First-principles data

compound & space group & theory & result \\
\hline
monoclinic Pd$_5$Ge$_3$ & #15 & r2SCAN & plasma energy ħω_p 3.68 eV; Fermi velocity v$_F$ (rms) 5.01 ×10⁵ m/s; λ × ρ$_0$ 19.9 ×10⁻¹⁶ Ω m²; ħω_p,min 3.10 eV; largest intraband plasma frequency 4.28 eV; ρ$_{0λ}$ along the best axis 15.8 ×10⁻¹⁶ Ω m² \\
Ag4F3 & Amm2 & r2SCAN & plasma energy ħω_p 2.81 eV; Fermi velocity v$_F$ (rms) 4.18 ×10⁵ m/s; λ × ρ$_0$ 30.4 ×10⁻¹⁶ Ω m²; ħω_p,min 0.48 eV; largest intraband plasma frequency 3.70 eV; ρ$_{0λ}$ along the best axis 17.9 ×10⁻¹⁶ Ω m² \\
Mo4GaSiC2 & P-6m2 & r2SCAN & plasma energy ħω_p 4.84 eV; Fermi velocity v$_F$ (rms) 4.78 ×10⁵ m/s; λ × ρ$_0$ 10.4 ×10⁻¹⁶ Ω m²; ħω_p,min 3.06 eV; largest intraband plasma frequency 5.52 eV; ρ$_{0λ}$ along the best axis 8.08 ×10⁻¹⁶ Ω m² \\
Sr2Ag2Ga & C2/m & r2SCAN & plasma energy ħω_p 2.99 eV; Fermi velocity v$_F$ (rms) 3.93 ×10⁵ m/s; λ × ρ$_0$ 24.2 ×10⁻¹⁶ Ω m²; ħω_p,min 2.14 eV; largest intraband plasma frequency 3.39 eV; ρ$_{0λ}$ along the best axis 19.6 ×10⁻¹⁶ Ω m² \\
tetragonal Zr$_2$Ni$_3$PtSi$_4$ & #115 & r2SCAN & plasma energy ħω_p 3.39 eV; Fermi velocity v$_F$ (rms) 3.96 ×10⁵ m/s; λ × ρ$_0$ 18.5 ×10⁻¹⁶ Ω m²; ħω_p,min 2.42 eV; largest intraband plasma frequency 3.79 eV; ρ$_{0λ}$ along the best axis 15.0 ×10⁻¹⁶ Ω m² \\
Ti2IrAu2 & Cmmm & r2SCAN & plasma energy ħω_p 4.39 eV; Fermi velocity v$_F$ (rms) 4.24 ×10⁵ m/s; λ × ρ$_0$ 12.1 ×10⁻¹⁶ Ω m²; ħω_p,min 3.03 eV; largest intraband plasma frequency 5.26 eV; ρ$_{0λ}$ along the best axis 8.82 ×10⁻¹⁶ Ω m² \\
monoclinic Ag$_2$Au$_6$Sn & #12 & r2SCAN & plasma energy ħω_p 6.76 eV; Fermi velocity v$_F$ (rms) 10.5 ×10⁵ m/s; λ × ρ$_0$ 11.8 ×10⁻¹⁶ Ω m²; ħω_p,min 6.43 eV; largest intraband plasma frequency 7.01 eV; ρ$_{0λ}$ along the best axis 11.2 ×10⁻¹⁶ Ω m² \\
Sr4PdAg2 & C2/m & r2SCAN & plasma energy ħω_p 2.93 eV; Fermi velocity v$_F$ (rms) 5.25 ×10⁵ m/s; λ × ρ$_0$ 32.0 ×10⁻¹⁶ Ω m²; ħω_p,min 2.51 eV; largest intraband plasma frequency 3.17 eV; ρ$_{0λ}$ along the best axis 28.3 ×10⁻¹⁶ Ω m² \\
Mg2Ga6Ge & Immm & r2SCAN & plasma energy ħω_p 8.07 eV; Fermi velocity v$_F$ (rms) 11.6 ×10⁵ m/s; λ × ρ$_0$ 9.46 ×10⁻¹⁶ Ω m²; ħω_p,min 7.95 eV; largest intraband plasma frequency 8.19 eV; ρ$_{0λ}$ along the best axis 9.17 ×10⁻¹⁶ Ω m² \\
Ti2Pd2Cu2GaAl & P-4m2 & r2SCAN & plasma energy ħω_p 3.23 eV; Fermi velocity v$_F$ (rms) 3.60 ×10⁵ m/s; λ × ρ$_0$ 17.8 ×10⁻¹⁶ Ω m²; ħω_p,min 3.22 eV; largest intraband plasma frequency 3.24 eV; ρ$_{0λ}$ along the best axis 17.6 ×10⁻¹⁶ Ω m² \\
TaCo5Ga4 & P4/mmm & r2SCAN & plasma energy ħω_p 3.06 eV; Fermi velocity v$_F$ (rms) 3.64 ×10⁵ m/s; λ × ρ$_0$ 20.9 ×10⁻¹⁶ Ω m²; ħω_p,min 2.34 eV; largest intraband plasma frequency 3.36 eV; ρ$_{0λ}$ along the best axis 17.2 ×10⁻¹⁶ Ω m² \\
monoclinic Ag$_2$Pd$_3$Te$_8$ & #12 & r2SCAN+rVV10 & plasma energy ħω_p 2.77 eV; Fermi velocity v$_F$ (rms) 4.26 ×10⁵ m/s; λ × ρ$_0$ 28.7 ×10⁻¹⁶ Ω m²; ħω_p,min 2.29 eV; largest intraband plasma frequency 3.04 eV; ρ$_{0λ}$ along the best axis 25.0 ×10⁻¹⁶ Ω m² \\
monoclinic V$_2$RuRh & #12 & r2SCAN & plasma energy ħω_p 3.33 eV; Fermi velocity v$_F$ (rms) 3.58 ×10⁵ m/s; λ × ρ$_0$ 18.3 ×10⁻¹⁶ Ω m²; ħω_p,min 2.87 eV; largest intraband plasma frequency 3.95 eV; ρ$_{0λ}$ along the best axis 13.5 ×10⁻¹⁶ Ω m² \\
orthorhombic ScZn & #62 & r2SCAN & plasma energy ħω_p 1.86 eV; Fermi velocity v$_F$ (rms) 1.73 ×10⁵ m/s; λ × ρ$_0$ 27.9 ×10⁻¹⁶ Ω m²; ħω_p,min 1.59 eV; largest intraband plasma frequency 2.00 eV; ρ$_{0λ}$ along the best axis 24.8 ×10⁻¹⁶ Ω m² \\
rhombohedral Sc$_2$MgRh$_4$In & #166 & r2SCAN & plasma energy ħω_p 4.31 eV; Fermi velocity v$_F$ (rms) 5.83 ×10⁵ m/s; λ × ρ$_0$ 16.4 ×10⁻¹⁶ Ω m²; ħω_p,min 4.29 eV; largest intraband plasma frequency 4.32 eV; ρ$_{0λ}$ along the best axis 16.3 ×10⁻¹⁶ Ω m² \\
ScTaFeCo & F-43m & r2SCAN & plasma energy ħω_p 4.17 eV; Fermi velocity v$_F$ (rms) 4.79 ×10⁵ m/s; λ × ρ$_0$ 13.9 ×10⁻¹⁶ Ω m²; spin polarization of the current 70 % \\
monoclinic YPt$_2$In & #11 & r2SCAN & plasma energy ħω_p 4.48 eV; Fermi velocity v$_F$ (rms) 5.94 ×10⁵ m/s; λ × ρ$_0$ 15.6 ×10⁻¹⁶ Ω m²; ħω_p,min 2.98 eV; largest intraband plasma frequency 6.11 eV; ρ$_{0λ}$ along the best axis 9.32 ×10⁻¹⁶ Ω m² \\
triclinic NaBa$_6$ & #2 & r2SCAN & plasma energy ħω_p 1.52 eV; Fermi velocity v$_F$ (rms) 2.62 ×10⁵ m/s; λ × ρ$_0$ 61.2 ×10⁻¹⁶ Ω m²; ħω_p,min 1.40 eV; largest intraband plasma frequency 1.62 eV; ρ$_{0λ}$ along the best axis 57.7 ×10⁻¹⁶ Ω m² \\
tetragonal Gd$_2$PtAl$_4$Ge$_2$ & #139 & r2SCAN & plasma energy ħω_p 3.39 eV; Fermi velocity v$_F$ (rms) 5.12 ×10⁵ m/s; λ × ρ$_0$ 22.7 ×10⁻¹⁶ Ω m²; ħω_p,min 1.49 eV; largest intraband plasma frequency 4.01 eV; ρ$_{0λ}$ along the best axis 16.3 ×10⁻¹⁶ Ω m² \\
monoclinic Ti$_8$C$_4$O$_3$ & #12 & r2SCAN & plasma energy ħω_p 2.94 eV; Fermi velocity v$_F$ (rms) 2.87 ×10⁵ m/s; λ × ρ$_0$ 17.8 ×10⁻¹⁶ Ω m²; ħω_p,min 2.50 eV; largest intraband plasma frequency 3.23 eV; ρ$_{0λ}$ along the best axis 15.2 ×10⁻¹⁶ Ω m² \\
tetragonal Y$_8$SnSb$_5$ & #82 & r2SCAN+rVV10 & plasma energy ħω_p 1.63 eV; Fermi velocity v$_F$ (rms) 2.22 ×10⁵ m/s; λ × ρ$_0$ 45.4 ×10⁻¹⁶ Ω m²; ħω_p,min 1.62 eV; largest intraband plasma frequency 1.65 eV; ρ$_{0λ}$ along the best axis 45.2 ×10⁻¹⁶ Ω m² \\
trigonal Eu$_2$O$_2$S & #164 & r2SCAN & plasma energy ħω_p 0.99 eV; Fermi velocity v$_F$ (rms) 1.09 ×10⁵ m/s; λ × ρ$_0$ 65.4 ×10⁻¹⁶ Ω m²; ħω_p,min 0.78 eV; largest intraband plasma frequency 1.07 eV; ρ$_{0λ}$ along the best axis 61.7 ×10⁻¹⁶ Ω m² \\
tetragonal CrPd$_5$Se & #123 & r2SCAN & plasma energy ħω_p 3.19 eV; Fermi velocity v$_F$ (rms) 2.75 ×10⁵ m/s; λ × ρ$_0$ 14.9 ×10⁻¹⁶ Ω m²; ħω_p,min 2.99 eV; largest intraband plasma frequency 3.56 eV; ρ$_{0λ}$ along the best axis 13.6 ×10⁻¹⁶ Ω m² \\
orthorhombic Y$_4$RhCu$_3$ & #25 & r2SCAN & plasma energy ħω_p 3.37 eV; Fermi velocity v$_F$ (rms) 4.00 ×10⁵ m/s; λ × ρ$_0$ 18.6 ×10⁻¹⁶ Ω m²; ħω_p,min 2.29 eV; largest intraband plasma frequency 3.92 eV; ρ$_{0λ}$ along the best axis 14.4 ×10⁻¹⁶ Ω m² \\